Formula	Method	Remark	Formation energy relative to CH₄(g) and H₂(g) [eV]
cyclic adsorbate cyclo[CCCH₂CHCHCCHCH] on a Rh(111) slab	rev-vdW-DF2	this method missed its lab check	7.77